Calculated properties

We ran r2SCAN meta-GGA on Ag5VO4F2 in Amm2 and found that its number of electrons in occupied 4d states per Ag atom is 9.9, its normalized first moment of the occupied Ag 4d projected density of states about the VBM is -2.16 eV, its number of electrons in occupied 3d states per V atom is 3.0, its normalized first moment of the occupied V 3d projected density of states about the VBM is -4.22 eV, its number of electrons in occupied 2p states per O atom is 4.9 and its normalized first moment of the occupied O 2p projected density of states about the VBM is -3.71 eV.
When MgNiGe2O6 in C2/c is calculated with r2SCAN+U, the Néel point is 13 K, the mean-field transition temperature TMF is 21 K, the Weiss temperature θW is 2.3 K, the magnon bandwidth W is 8.1 meV, the maximum magnon propagation speed is 1.9 km s⁻¹ and the lowest spin-wave speed c_min is 1.0 km s⁻¹.
When RbPo in Pbam is calculated with r2SCAN+rVV10, the energy above the ground-state hull is 0.0 meV per atom, the cohesive energy per atom is 2.54 eV per atom, the calculated density is 6.00 g/cm3 and the formation energy per atom including spin-orbit coupling is -0.844 eV per atom.
We ran r2SCAN+rVV10 on Bi2ZrS5 in Cmcm and found that its mean Bi Bader volume is 22.2 Å³, its mean Zr Bader volume is 13.3 Å³ and its mean S Bader volume is 31.7 Å³.